Calculated properties

[optB88-vdW//rev-vdW-DF2] the reaction Rh(acac)(cod)* → Rh(cod)* + acac* on Rh(111) precovered with 15.9 Zn per nm², 1.57 nm² cell, acac: acetylacetonate, cod: 1,5-cyclooctadiene (remark: the same calculation in rev-vdW-DF2 missed its lab check on clean surfaces' barriers; it binds differently on the clean surface; the clean surface's value is doubtful): transition-state destabilization relative to the clean surface, both energies referenced to the gas (positive = less stable) = 1.57 eV
[PW6B95-D3(BJ)//ωB97X-D3(BJ)] the gas-phase protolysis Al(CH3CH(CH3)O)(CH3)2 + CH3OH → Al(CH3CH(CH3)O)(CH3O)(CH3) + CH4: ΔH of reaction at 298 K = -140.5 kJ mol⁻¹
[HSE06 on r2SCAN geometries] amorphous mixed oxide of indium, gallium and zinc in the atomic proportions 1:4:1, In atom (bonded to 6 O; 3.79 Å from the defect) at an O vacancy holding one H (charge +1; as H on metal; the missing O was bonded to 2 Ga; nearest metals Ga at 1.8 Å, Ga at 2.4 Å, Zn at 2.7 Å, Ga at 2.9 Å and Zn at 3.0 Å) (remark: such values missed their lab check, which had only other elements; a learned potential made the glass): ¹¹⁵In NMR quadrupolar coupling parameter C_Q = 104 MHz
[r2SCAN on r2SCAN+rVV10 geometries] clean Pt(111), intact adsorbed O2, coverage = 0.94/nm2: work function after adsorption = 5.93 eV
[HSE06 at r2SCAN's lattice] monoclinic ZrO2 (P21/c, monoclinic), pair made of a Ca-for-Zr substitution and a C-for-O substitution, defect charge -1, O site with CN = 3, C1 point symmetry: C–O bond length at the defect = 1.430 Å
[PBEsol ΔSCF on r2SCAN+rVV10 geometries] clean cubic TaN(100) in a distorted geometry, surface Ta atom (bonded to 5 N, and to F of the adsorbate; 0.5 Å below the adsorbate-free surface's top heavy atom) beside reacted CF3 (split into CF2 (on Ta) and F (on Ta)), coverage = 0.65/nm2 (remark: its lab check passed, but had no case like this; the thin slab distorts; the surface is metastable, as it has a lower form; the slab is probably too thin, so it may be 0.4 eV off; other products may be lower): binding energy offset of the tantalum 4f7/2 photoemission peak from the substrate's own peak = 0.22 eV
[r2SCAN+rVV10] H-covered Ru(0001) (θ = 1 ML, fcc sites), C atom (in C8H21HfO4; bonded to 2 H, O and C; C-O 1.41 Å, C-C 1.52 Å; one of 3 alike) of reacted Hf(OEt)4 (turned into C8H21HfO4 (with H from the slab, on Ru)), coverage = 0.63/nm2 (remark: other products may be lower): carbon–hydrogen bond length = 1.10 Å, height above the topmost non-hydrogen atom of the adsorbate-free surface = 4.1 Å
[G0W0@ωB97X-D3(BJ)//ωB97X-D3(BJ)] gaseous Ti(OiPr)2, name: diisopropoxotitanium (remark: not checked against measurements): binding energy of the occupied level numbered 19 from the HOMO, degenerate sets counted once = 29.7 eV
[PBE0-D3(BJ) on r2SCAN+rVV10 geometries] vitreous Nb2O5, reaction Nb-O + H2S → Nb-SH + H-O of one molecule with one Nb-O bond, lowest of all such bonds tested (remark: barely checked against measurements; a learned potential made the glass; probably about 0.2 eV too low, to judge by coupled cluster on molecules; the search is unsure in glasses with a metal; the molecule may have easier ways to react; the attacked bond doesn't fully break; a higher saddle may lie on the way): E_TS (vs. free gas + empty glass) = -0.08 eV
[rev-vdW-DF2] amorphous InGaZnO4 surface with 6.9 OH groups per nm², band of the C-C stretch of CH3 bonded to C (mixed with the rock of CH3 bonded to C; the 2nd highest in wavenumber of 3 such; one mode per cell) at the reacting site before the step O-H* + O-SiH2(NHtBu)* → (O)2SiH2* + tBuNH2 (earlier: SiH2(NHtBu)2 binds at O-H and loses NHtBu as tBuNH2), lateral cell size 1.2 nm² (remark: not checked against measurements; one small patch, and a learned potential made the glass): IR intensity per cell with the field normal to the surface = 0.0 km/mol
[r2SCAN + T-matrix and Boltzmann transport] zinc-blende GaAs (F-43m), Sn on As's site, charge +1, 2 unpaired electrons, no free-carrier scattering, 1e20 defects/cm³ (remark: this method missed its lab check on dopants that give free carriers; leaves out scattering by the defect's spin or reorientation; rough, as its electronic state depends on the k-points; sensitive to a small gap between the defect's levels): lattice thermal conductivity κ_L at 300 K in the mass-only approximation for defect scattering = 37.9 W/(m·K)
[r2SCAN ΔSCF on r2SCAN+rVV10 geometries] Si(100)-(2×1) with every dimer capped by one OH and one H, the OH groups aligned on one side of the row, N atom (in a molecule with no bond to the surface; bonded to 2 N; accepting an H bond from O) of intact adsorbed benzotriazole, coverage = 0.85/nm2 (remark: its lab check passed, but had no case like this; the surface is metastable, as it has a lower form; less sure, as electrons probably drifted into a level that the hole pulls down): BE(N 1s) relative to E_vac of the surface prior to adsorption (single-line experimental calibration) = 405.85 eV
[ωB97M-V/SMD//B3LYP-D4] H3O⁺-mediated Sc–O bond hydrolysis in ScCl2(H2O)–OSc(OH)2(H2O) (Sc2O3 cluster model) in aqueous solution, 3 extra explicit H2O, [etchant] = 1 M, hydrolysis pathway (remark: this method missed its lab check; the metal has fewer neighbors than in many solids, so may react far more easily than its film; the metal may hold too few waters; ωB97M-V's barriers on metals are below measured ones; forms with a further bridge, which can be much lower, were left out): gas-phase electronic component of the free-energy barrier at 25 °C = 115.6 kJ mol⁻¹, implicit-solvent correction to the activation free energy at 25 °C = -61.5 kJ mol⁻¹, ΔZPE‡ at 25 °C = 0.6 kJ mol⁻¹, thermal contribution to the activation enthalpy (excluding zero-point energy) at 25 °C = -4.5 kJ mol⁻¹, entropy term (-TΔS) of the free energy barrier at 25 °C = 9.0 kJ mol⁻¹
[HISS] monoclinic HfO2, pair made of a Sn-for-Hf substitution and a C-for-O substitution, O site surrounded by 3 Hf atoms averaging 2.08 Å away, m_tot(q = +2) = 0 μB, m_tot(q = +1) = 1 μB, q = +2 not in its ground-state configuration (remark: a lower electronic state was found; one charge is never the lowest (negative U); such values missed their lab check): classical (Franck-Condon) emission energy for radiative electron capture at charge +2 = 2.36 eV, vertical absorption energy for exciting an electron from the defect at charge +1 to the conduction band = 5.17 eV
[harmonic transition-state theory on r2SCAN+rVV10//rev-vdW-DF2] surface reaction (CH3)2NNH2(ads) → N(CH3)2(ads) + NH2(ads) on CO-covered Mo(110) (10.7 CO per nm²), simulation cell of 1.12 nm² in the surface plane (remark: the same calculation in rev-vdW-DF2 missed its lab check on clean surfaces' barriers; any barrier to entering the layer is left out; may be too fast, as any rise to the separated fragments isn't counted): log10 γ (reaction probability per gas-phase collision with the surface, no blocking by the layer, 300 °C) = -0.9
[ωB97M-V//r2SCAN+rVV10 with a CCSD(T) cluster correction] β-Si3N4(0001) with 6.0 NH2 and 6.0 NH per nm², etch step (*N)2(*NH)Si(NH2) + HF(g) + NH3(g) → (*N)(*NH)SiF(NH2) + *NH + NH3(g) (HF breaking the Si-N back bond (to *N), with NH3 as the proton's relay), 1.50 nm² cell (remark: not checked against measurements): E_rxn, isolated reactants to isolated products = 0.69 eV, ΔE_rxn (separated reactants → adsorbed products, before desorption) = 0.39 eV
[r2SCAN+rVV10] BCl3 adsorbed on bare Cu(110), coverage 0.93 per nm², intact: shortest bond from adsorbate Cl to surface Cu = 2.39 Å, shortest bond from adsorbate B to surface Cu = 2.16 Å, largest Δd(B-Cl) on adsorption = 0.189 Å
[hybrid DFT (HSE06)] As replacing Ga near the interface between a HfO2 overlayer and GaAs(110), at 1.1 Å into GaAs off interface 2, the GaAs (110) lower face bordering HfO2, with bonds to 3 As and 1 O (remark: one site in one model; this method missed its lab check): isotropic part of the 75As hyperfine tensor at the atom with the largest spin, charge state -1 = 330.1 MHz
[r2SCAN+rVV10] bare Ir(111), gain peak (mostly the bend of CH bonded to two C and Ir) in the infrared difference spectrum (after less before, reacting groups only, field normal to the surface, 20 cm-1 line width) of the step Pt(MeCp)Me3 → Pt(MeCp)Me2* + Me*, 1.0 nm² cell (remark: such values missed their lab check in r2SCAN+rVV10; other bonds also changed, which the equation doesn't show; the product may have lower forms): harmonic wavenumber = 1279 1/cm
[r2SCAN ΔSCF on r2SCAN+rVV10 geometries] fluorinated ZnO(10-10) surface of wurtzite, 11.9 F per nm², surface Zn atom (bonded to 2 F and O, and to F of the adsorbate; 1.2 Å below the adsorbate-free surface's top heavy atom; one of 2 alike) beside reacted ClF3 (split into ClF2 (on O and Zn) and F (on Zn)), coverage = 0.75/nm2 (remark: its lab check passed, but had no case like this; the surface is metastable, as it has a lower form; its calibration, in a metal, may not carry over; other products may be lower): BE(Zn 2p3/2) relative to E_vac of the surface prior to adsorption (single-line experimental calibration) = 1028.59 eV
[RPBE on r2SCAN geometries] amorphous SiO2 grafted with 4.1 Si-CH3 per nm², recoil ejection of Si from the surface, PKA: Si with 4 Si–O bonds to the surface, depth from topmost atom: 5.60 Å, direction: outward normal, cell: 1.45 nm², temperature: 0 K (remark: not checked against measurements; a learned potential made the glass): vertical dissociation energy for removing a neutral silicon atom at fixed geometry = 19.62 eV
[G0W0@ωB97X-D3(BJ)//ωB97X-D3(BJ)] gaseous BH3(py), name: trihydrido(pyridine)boron (remark: not checked against measurements): binding energy of the occupied level numbered 14 from the HOMO, degenerate sets counted once = 21.6 eV, binding energy of the occupied level numbered 15 from the HOMO, degenerate sets counted once = 25.2 eV, binding energy of the occupied level numbered 16 from the HOMO, degenerate sets counted once = 26.3 eV, binding energy of the occupied level numbered 17 from the HOMO, degenerate sets counted once = 30.5 eV
[ωB97M-V//ωB97X-D3(BJ)] gas-phase dissociative electron attachment e⁻ + AsMe2(NiPr2) → AsMe2⁻ + NiPr2 (remark: not checked against measurements): minimum energy thermochemically required for the reaction at 0 K = 1.72 eV
[r2SCAN+rVV10] otherwise hydrogen-terminated Ge(001) 2x1 surface, reaction SiHCl3(g) → SiHCl2* + Cl* (dissociative adsorption; SiHCl2 goes to the Ge atom and Cl to the Sn atom) at the two atoms of one dimer (bare Ge and bare Sn), 2.56 nm² slab cell (remark: this method missed its lab check on barriers): activation energy with respect to the adsorbed reactant = 0.56 eV, TS energy vs. separated reactants = 0.13 eV, reverse activation energy = 1.62 eV, effective energy barrier (largest climb from any state to any later state on the path) = 0.56 eV